Computed values

Task: estimate the r²SCAN result for Cr2 O5 Sr2 (Pmmm, no. 47) (ferromagnetically ordered) (remark: doubtful: the run may have ended in a false, metastable or unconverged electronic or spin state).
Answer: volume per atom 12.7 A^3/atom

Task: estimate the GGA-PBEsol result for As1 N1 O1 (I2_12_12_1, no. 24).
Answer: volume per atom 14.9 A^3/atom